Calculated properties

the gas-phase ion-pair formation e⁻ + MoCl(PMe3) → Mo(PMe3)⁺ + Cl⁻ + e⁻; PBE0-D3(BJ)//ωB97X-D3(BJ) (remark: not checked against measurements); thermochemical onset at 0 K: 6.38 eV
gas-phase ion-pair process e⁻ + Si(OH)3 → Si(OH)2⁺ + OH⁻ + e⁻; B2GP-PLYP-D3(BJ)//ωB97X-D3(BJ) (remark: not checked against measurements); thermochemical onset at 0 K: 10.66 eV